DFT results

r²SCAN gives MgGa2Se4 (I-42m) a volume of 25 Å³/atom.
HISS+SOC predicts that Ga2AlN2Sb (Cm) has a volume of 15 Å³/atom.